First-principles data

HSE06 run on AgLaCaS2Se [No. 63] finished: D_calc = 4.707 g/cm3, mean nearest-neighbour distance = 2.666 Å, length of lattice vector a = 4.073 Å, unit cell dimension b = 13.34 Å, c = 11.17 Å, average distance from the Ca site to its 8 nearest neighbors = 3.133 Å